Calculated properties

formula, space group, method, density [g/cm³], mean distance to the nearest neighbour [Å], lattice constant a [Å], lattice constant b [Å], lattice constant c [Å], β of the conventional cell [°]
TaNb2MoAs8, Pm, r2SCAN, 8.218, 2.600, 7.769, 3.410, 8.707, 111.5